First-principles data

Compound	System	Method	Remark	Result
amorphous SiO2 with 4.1 OH per nm²	C atom (in a molecule with no bond to the surface; bonded to 3 H and O) of intact adsorbed Hf(MeCp)2Me(OMe), coverage 0.69 per nm²	PBEsol ΔSCF on r2SCAN+rVV10 geometries	its lab check passed, but had no case like this; one small patch, and a learned potential made the glass; the surface is metastable, as it has a lower form	BE(C 1s) relative to E_vac of the surface prior to adsorption (single-line experimental calibration) 291.79 eV
pristine ruthenium (0001) substrate	C atom (in C8H10ORu; bonded to H, 2 C and Ru; one of 5 alike) of reacted RuCpEt(CO)2 (split into C8H10ORu (on Ru) and CO (on Ru)), areal coverage of 0.99 per square nanometer	PBEsol ΔSCF on r2SCAN+rVV10 geometries	its lab check passed, but had no case like this; other products may be lower; a charge-transfer final state, so the main line may lie higher	C 1s XPS peak position on a Fermi-referenced binding-energy scale calibrated with one measured line 284.81 eV
bare Si(100) slab with p(2×2) dimer buckling	C atom (in C6H15O3Si; bonded to 3 H and C; one of 3 alike) of reacted Si(OEt)4 (split into C6H15O3Si (on Si) and C2H5O (on Si)), areal coverage of 0.85 per square nanometer	PBEsol ΔSCF on r2SCAN+rVV10 geometries	its lab check passed, but had no case like this; other products may be lower	BE(C 1s) relative to E_vac of the surface prior to adsorption (single-line experimental calibration) 290.10 eV
gaseous trifluoroacetic acid (CF3COOH)	C atom (bonded to 2 O and C), isolated molecule	HSE06 ΔSCF on r2SCAN+rVV10 geometries	-	C 1s XPS binding energy on the vacuum scale with single-line experimental calibration 296.65 eV; C 1s core-level shift with respect to C bound to 4 H atoms in gaseous CH4 5.81 eV
bare RuAl(110) surface	C atom (bonded to 3 H and N) of intact adsorbed HNEtMe, areal coverage of 1.00 per square nanometer	RPBE ΔSCF on r2SCAN+rVV10 geometries	its lab check passed, but had no case like this	C 1s XPS peak position on a Fermi-referenced binding-energy scale calibrated with one measured line 285.75 eV
surface-hydroxylated m-HfO2(-111) (2.3 OH_t and 2.3 OH_br per nm²)	C atom (in C4H11HfN2; bonded to 3 H and N; one of 3 alike) of the adsorbed product of the step O-Hf(NMe2)3* → O-Hf(NMe2)(NMeCH2)* + HNMe2 (earlier: Hf(NMe2)4 binds at O-H and loses NMe2 as HNMe2), areal coverage of 0.76 per square nanometer	HSE06 ΔSCF on r2SCAN+rVV10 geometries	its lab check passed, but had no case like this; the product may have lower forms	BE(C 1s) relative to E_vac of the surface prior to adsorption (single-line experimental calibration) 290.61 eV
a-Al2O3 (7.2 OH/nm²)	C atom (bonded to 3 H and C) of intact adsorbed Si(nPr)Cl3, areal coverage of 0.90 per square nanometer	r2SCAN ΔSCF on r2SCAN+rVV10 geometries	its lab check passed, but had no case like this; one small patch, and a learned potential made the glass; the surface is metastable, as it has a lower form; at best metastable, as a reacted form is lower; a bond of the surface opens	BE(C 1s) relative to E_vac of the surface prior to adsorption (single-line experimental calibration) 289.77 eV
gaseous 3-hexyne	C atom (bonded to 2 C; one of 2 alike), free gas-phase molecule	HSE06 ΔSCF on r2SCAN+rVV10 geometries	-	C 1s XPS binding energy on the vacuum scale with single-line experimental calibration 289.90 eV; C 1s core-level shift with respect to C bound to 4 H atoms in gaseous CH4 -0.94 eV
bare InP(110) surface	C atom (in C3H9Si; bonded to 3 H and Si; one of 3 alike) of the adsorbed product of the step SiMe3(NMe2) → SiMe3* + NMe2*, areal coverage of 0.68 per square nanometer	HSE06 ΔSCF on r2SCAN+rVV10 geometries	its lab check passed, but had no case like this; the product may have lower forms	BE(C 1s) relative to E_vac of the surface prior to adsorption (single-line experimental calibration) 288.85 eV
Mo(110) slab with a p(2×1) array of O adatoms in threefold-coordinated hollows (½ monolayer)	C atom (bonded to O and W; one of 5 alike) of intact adsorbed W(CO)6, areal coverage of 0.89 per square nanometer	r2SCAN ΔSCF on r2SCAN+rVV10 geometries	its lab check passed, but had no case like this; at best metastable, as a reacted form is lower; a charge-transfer final state, so the main line may lie higher	C 1s XPS peak position on a Fermi-referenced binding-energy scale calibrated with one measured line 285.84 eV
bare, unpassivated (001) surface of the C54 polymorph of TiSi2	C atom (bonded to 3 F and C; C-F 1.34 to 1.35 Å, C-C 1.52 Å) of intact adsorbed hexafluoroacetylacetone (enol), areal coverage of 0.64 per square nanometer	RPBE ΔSCF on r2SCAN+rVV10 geometries	its lab check passed, but had no case like this; the thin slab distorts; the surface is metastable, as it has a lower form	C 1s XPS peak position on a Fermi-referenced binding-energy scale calibrated with one measured line 292.07 eV
bare NiAl(110)	C atom (bonded to 3 H and N) of intact adsorbed HNEtMe, coverage 1.08 per nm²	r2SCAN ΔSCF on r2SCAN+rVV10 geometries	its lab check passed, but had no case like this; the hole is probably overscreened in this small cell	C 1s XPS peak position on a Fermi-referenced binding-energy scale calibrated with one measured line 286.03 eV
bare Ge(100) slab with p(2×2) dimer buckling	C atom (in C2H6Al; bonded to 3 H and Al; one of 2 alike) of reacted AlMe3 (split into C2H6Al (on Ge) and CH3 (on Ge)), areal coverage of 0.78 per square nanometer	r2SCAN ΔSCF on r2SCAN+rVV10 geometries	its lab check passed, but had no case like this; other products may be lower	BE(C 1s) relative to E_vac of the surface prior to adsorption (single-line experimental calibration) 288.44 eV
TiO2(001) (anatase, hydroxylated, terminal OH at 4.7 nm⁻²)	C atom (bonded to 3 H and Si; one of 3 alike) of intact adsorbed SiMe3(NMe2), areal coverage of 0.78 per square nanometer	HSE06 ΔSCF on r2SCAN+rVV10 geometries	its lab check passed, but had no case like this; the real surface's full reconstruction is left out; at best metastable, as a reacted form is lower	BE(C 1s) relative to E_vac of the surface prior to adsorption (single-line experimental calibration) 289.34 eV
gaseous methoxo(methyl)bis(methylcyclopentadienyl)zirconium (Zr(MeCp)2Me(OMe))	C atom (bonded to 3 C and Zr; one of 2 alike), free gas-phase molecule	RPBE ΔSCF on r2SCAN+rVV10 geometries	its lab check passed, but lacked some of these elements	C 1s XPS binding energy on the vacuum scale with single-line experimental calibration 289.83 eV; C 1s core-level shift with respect to C bound to 4 H atoms in gaseous CH4 -1.01 eV
clean (-111) face of ZrO2 in the monoclinic phase	C atom (in C5H7O2; bonded to O and 2 C; one of 2 alike) of reacted acetylacetone (enol) (split into C5H7O2 (on Zr) and H (on O)), areal coverage of 0.75 per square nanometer	PBEsol ΔSCF on r2SCAN+rVV10 geometries	its lab check passed, but had no case like this; other products may be lower	BE(C 1s) relative to E_vac of the surface prior to adsorption (single-line experimental calibration) 292.10 eV
clean Si-Co-Si trilayer-terminated CoSi2(111)	C atom (in C8H21N2Si; bonded to N and 3 C; C-N 1.48 Å, C-C 1.52 to 1.53 Å) of reacted SiH2(NHtBu)2 (split into C8H21N2Si (on Co and Si) and H (on Co and Si)), areal coverage of 0.91 per square nanometer	RPBE ΔSCF on r2SCAN+rVV10 geometries	its lab check passed, but had no case like this; other products may be lower; the hole is probably overscreened in this small cell; a charge-transfer final state, so the main line may lie higher	C 1s XPS peak position on a Fermi-referenced binding-energy scale calibrated with one measured line 286.17 eV
pristine tantalum (110) substrate	C atom (in C2H5S; bonded to 2 H, C and S) of reacted EtSH (split into C2H5S (on Ta) and H (on Ta)), areal coverage of 0.81 per square nanometer	PBEsol ΔSCF on r2SCAN+rVV10 geometries	its lab check passed, but had no case like this; other products may be lower	C 1s XPS peak position on a Fermi-referenced binding-energy scale calibrated with one measured line 285.05 eV
beta-Ga2O3 (010) (clean surface)	C atom (in C2H6N; bonded to 3 H and N; one of 2 alike) of the adsorbed product of the step SiMe3(NMe2) → SiMe3* + NMe2*, areal coverage of 0.73 per square nanometer	HSE06 ΔSCF on r2SCAN+rVV10 geometries	its lab check passed, but had no case like this; the surface is metastable, as it has a lower form; the product may have lower forms	BE(C 1s) relative to E_vac of the surface prior to adsorption (single-line experimental calibration) 291.12 eV
gaseous trimethylantimony (SbMe3)	C atom (bonded to 3 H and Sb; one of 3 alike), free gas-phase molecule	HSE06 ΔSCF on r2SCAN+rVV10 geometries	its lab check passed, but lacked some of these elements	C 1s XPS binding energy on the vacuum scale with single-line experimental calibration 289.79 eV; C 1s core-level shift with respect to C bound to 4 H atoms in gaseous CH4 -1.05 eV
gaseous tetramethoxotitanium (Ti(OMe)4)	C atom (bonded to 3 H and O; one of 4 alike), free gas-phase molecule	PBEsol ΔSCF on r2SCAN+rVV10 geometries	-	C 1s XPS binding energy on the vacuum scale with single-line experimental calibration 291.89 eV; C 1s core-level shift with respect to C bound to 4 H atoms in gaseous CH4 1.05 eV
bare AlN(10-10) surface	C atom (in C2H6N; bonded to 3 H and N; one of 2 alike) of reacted SiH(NMe2)3 (split into C4H13N2Si (on Al and N) and C2H6N (on Al)), areal coverage of 1.08 per square nanometer	HSE06 ΔSCF on r2SCAN+rVV10 geometries	its lab check passed, but had no case like this; other products may be lower	BE(C 1s) relative to E_vac of the surface prior to adsorption (single-line experimental calibration) 290.11 eV
beta-Si3N4 (0001) (clean surface)	C atom (in C9H24HfN3; bonded to 3 H, N and Hf) of the adsorbed product of the step Hf(NEtMe)4 → Hf(NEtMe)3* + NEtMe*, areal coverage of 0.67 per square nanometer	PBEsol ΔSCF on r2SCAN+rVV10 geometries	its lab check passed, but had no case like this; the surface is metastable, as it has a lower form; the product may have lower forms	BE(C 1s) relative to E_vac of the surface prior to adsorption (single-line experimental calibration) 292.56 eV
Ir(111) surface with a 1/4 ML (2×2) oxygen overlayer in fcc hollow sites	C atom (bonded to 3 H and Si; C-Si 1.86 Å; one of 3 alike) of intact adsorbed SiMe4, areal coverage of 0.98 per square nanometer	r2SCAN ΔSCF on r2SCAN+rVV10 geometries	its lab check passed, but had no case like this; the hole is probably overscreened in this small cell	C 1s XPS peak position on a Fermi-referenced binding-energy scale calibrated with one measured line 283.50 eV